Computed values

| formula | symmetry | system | method | remark | result |
|---|---|---|---|---|---|
| monoclinic ZrO2 | P21/c | Te on O's site, charge -1, spin 1/2, on the O site with 3 Zr at a mean 2.09 Å, about C1 symmetry, nucleus: Zr with 7 O at 2.04 to 2.30 Å, 3.07 Å from the atom with the most spin | PBEsol on HSE06 geometries | hardly checked against measurements for such a metal; the orbital term is left out, and may be large; the isotropic part lacks core polarization | ⁹¹Zr dipolar hyperfine term T (A∥ = a_iso + 2T) -6.30 MHz |
| β-silicon nitride | - | complex formed by Hf substituting for Si and Mg substituting for Si, N↑ − N↓ equivalent to 0 μB at q = 0 and 1 μB at q = -1 | DD-r2SCAN | one vibration describes it poorly; such barriers missed their lab check, and real ones can be far lower | classical hole-capture energy barrier from the crossing of the configuration-coordinate curves, initial charge -1 0.22 eV |
| Au(111) slab, initially bare, with O surface coverage of 20.6 atoms per square nanometre | - | removal of one surface atom as AuO(g), in-plane supercell area: 0.87 nm2 | rev-vdW-DF2//r2SCAN+rVV10 | not checked against measurements; a rebuilt layer, which a real surface needn't reach; an upper bound | E_rem, lowest value among the sites found, any ligands sourced from the surface 4.86 eV |
| heavily hafnium-doped GaN (P63mc, 2.78% of the gallium replaced, 1.2×10²¹ dopant atoms/cm³) | - | periodically doped with neutral impurities, r2SCAN cell parameters from before doping, excluding SOC | DFT (r2SCAN) | the same calculation in HSE06 missed its lab check | Fermi energy measured from the top of the valence band 3.688 eV; increase in the optical gap ΔE_g,opt 1.550 eV; optical effective mass of the conduction electrons 0.469 m_0; unscreened plasma energy ħω_p 1.89 eV |
| GeSe with an amorphous structure | - | reaction Ge-Ge + HCl → Ge-Cl + H-Ge of one molecule with one Ge-Ge bond, one bond (d = 2.59 Å) picked for its low-lying product, attacked Ge with 2 Se and 1 Ge neighbours, leaving Ge with 3 Se and 1 Ge neighbours at 107°, 116°, 122° to the bond | r2SCAN+rVV10 | this method missed its lab check on reaction energies; a learned potential made the glass; the molecule splits at another bond first | energy of reaction from the separated gas molecule and glass, negative when energetically favored -0.42 eV |
| aqueous Si-C bond scission in Si(OH)2F-CH3 (low-k OSG cluster model) by 2 HF | - | 3 extra explicit H2O, [preassociated etchant] = 1 M, associative mechanism | ωB97M-V/C-PCM//B3LYP-D4 | this method missed its lab check | Gibbs free energy of the reactant complex relative to the separated reactants at 25 °C 21.5 kJ mol⁻¹; free energy of the Si–F bond-forming transition state TS1 relative to the isolated reactants at 25 °C 64.4 kJ mol⁻¹; G_rel of the 1st intermediate (adduct, T = 25 °C, referenced to separated reactants) 47.5 kJ mol⁻¹; relative free energy ΔG of transition state 2 (Si–F bond making accompanied by 2 H transfers) at 25 °C with the separated reactants taken as zero 103.7 kJ mol⁻¹; ΔG(separated reactants → adduct Int2) at 25 °C 30.5 kJ mol⁻¹; free energy of transition state 3 relative to the isolated reactants, Si-C rupture and H transfer, 25 °C 143.9 kJ mol⁻¹ |
| clean aluminum (111) surface | - | ordered monolayer of the sulfonic acid C4H10O3S (R-SO3H → RSO3* + ½ H2, R = butyl) | BEEF-vdW on rev-vdW-DF2 geometries | this kind of calculation missed its lab check | coverage Γ of lowest E per molecule (tested at 3.63, 4.15 and 4.84) 3.63 molecules/nm² |
| surface reaction H2O2_ads → OOH_ads + H_ads on Ir(111) with 2.9 × 10¹⁴ cm⁻² of preadsorbed PF3 | - | periodic surface cell of 1.03 square nanometres | harmonic transition-state theory on RPBE//rev-vdW-DF2 | any barrier to entering the layer is left out; may be too fast, as any rise to the separated fragments isn't counted; a reactant or product has no intact minimum; further bonds break past the saddle | log10 of the probability of reaction per impinging gas molecule at 300 °C, provided the layer does not block it -8.5 |
| AlI on Al-precovered (17.2 nm⁻²), Al-terminated Al3Ta(110) | - | periodic surface cell of 1.4 square nanometres | rev-vdW-DF2 | this method missed its lab check on clean surfaces | energy of adsorption (negative = exothermic) -1.75 eV |
| rhombohedral perovskite lanthanum aluminate | - | oxygen divacancy, charge +2, atom: Al with 5 O at 1.80 to 1.87 Å, 2.0 Å from the defect | DFT (r2SCAN) | the vacancy's electrons may be shared out unevenly | net Bader charge on Al in the ground state 2.45 e; change in Al Bader charge relative to the perfect crystal -0.07 e |
| the gas-phase addition WOF4 + H2S → W(OH)(SH)F4 | - | - | ωB97M-V//ωB97X-D3(BJ) | not checked against measurements | enthalpy change from reactants to products at 298 K 34.6 kJ mol⁻¹; molar Gibbs energy change on reaction at 100 °C and a pressure of 1 bar 86.4 kJ mol⁻¹; molar Gibbs energy change on reaction at 200 °C and a pressure of 1 bar 100.3 kJ mol⁻¹; molar Gibbs energy change on reaction at 300 °C and a pressure of 1 bar 113.9 kJ mol⁻¹; molar Gibbs energy change on reaction at 400 °C and a pressure of 1 bar 127.3 kJ mol⁻¹ |
| Mo(110), with half a layer of O in threefold hollows (2×1) | - | Co atom (in C12H10Co2O6; bonded to 6 C and Co) of reacted dicobalt hexacarbonyl tert-butylacetylene (rearranged), coverage 0.55 per nm² | RPBE ΔSCF on r2SCAN+rVV10 geometries | not checked against measurements; other products may be lower; less sure for a transition metal in a compound | core-level Co 2p3/2 binding-energy shift (relative to Co bonded to 5 C and Co in gaseous CCTBA, after adding the adsorbate-free surface's work function) -1.30 eV |
| hydroxylated monoclinic HfO2(-111) surface (2.3 terminal OH/nm², 2.3 bridging OH/nm²) | - | F atom (bonded to C) of intact adsorbed CF2, surface coverage 0.76 nm⁻² | r2SCAN on r2SCAN+rVV10 geometries | at best metastable, as a reacted form is lower; a bond of the surface opens | net Bader charge of the fluorine atom in the ground state -0.69 e; atoms-in-molecules (AIM) charge on F with the core vacancy present and its charge counted 0.04 e; Bader electrons gained by the adsorbate upon core-hole creation (overestimates the charge transfer) 0.31 |
| iron at the coincidence-lattice interface of ruthenium (0001) with the titanium-terminated (111) face of TiN | - | area per solute 1.01 nm², supercell with 16:13 surface cells, rotation angle 13.9°, in-plane strains in TiN of 0.3% and 0.3% | RPBE | not checked against measurements; an idealized interface, with no sites tried inside the TiN | min E_seg vs. substitutional solute in bulk Ru (E_seg < 0: segregation favored) -0.21 eV |
| thermal ALD of NiAl on Al/Ni-terminated NiAl(110) from Ni(iPr-amd)2, then Al(N(CH3)2)3, then H2 | - | doses: 10 Pa for 2 s then 100 Pa for 10 s then 100 Pa for 10 s, with 5 s purges, iPr-amd: N,N'-diisopropylacetamidinate | a mean-field microkinetic model on rev-vdW-DF2 (worse than guessing on published processes) | this model missed its lab check; the precursor already loosens a ligand as it lands; the model has no sink for the precursor's carbon, so any that stays limits growth; no growth of NiAl, with solid AlN favoured; that may be false, as this functional puts deposition too far uphill; the co-reactant alone keeps depositing its own metal; not yet steady | net growth per cycle of aluminum at a deposition temperature of 200 °C 0.12 atoms/nm²; net growth per cycle of nickel at a deposition temperature of 200 °C 0.15 atoms/nm² |
| H interstitial (H_i) near the interface, m-HfO2(001) on a-SiO2 | - | site in a-SiO2 at 0.2 Å from interface no. 2, bound to 1 O in the +2 state and to 1 Hf plus 1 Si in the -1 state | hybrid DFT (HSE06) | one site in one model; this method missed its lab check; includes rebonding | ΔQ (+1/-1) 11.8 amu^½ Å |